DFT results

TASK predicts that an O-vacancy center (2 adjacent O exchanged for 2 N) near the interface in model 2 of the all-amorphous SiO2-on-InGaZnO4 heterostructure (1.3 angstroms inside the InGaZnO4 (amorphous) from interface 2) (remark: one site in one model; a metastable level in HSE06; a nearby site is lower; a lower state of another sort isn't counted; the defect moves or rebonds away from this site; includes a wider rearrangement of the stack; an unsure charge correction; a broken-symmetry spin state; the same calculation in HSE06 missed its lab check) has a (+5/+4) charge transition level above the VBM of amorphous InGaZnO4 of 1.34 eV and a (+4/+3) charge transition level above the VBM of amorphous InGaZnO4 of 1.10 eV.